Simulation summary

r2SCAN predicts that the (122) surface plane of orthorhombic Al1 Co4 Fe2 Ge1 (No. 38) has a γ_surf of 2.29 J m-2.

r2SCAN gives the (131) surface plane of orthorhombic Ge1 Si1 Ti1 (No. 63) a γ_surf of 1.42 J m-2.

r2SCAN+rVV10 predicts that the (201) surface of Tc2OBr2Cl4 (C2/m) (remark: perhaps lowered by a distortion) has a γ_surf of 0.17 J m-2.

r2SCAN+rVV10 gives the (100) surface of MgB2C2 (Pnnm) (remark: may be polar) a γ_surf of 1.99 J m-2.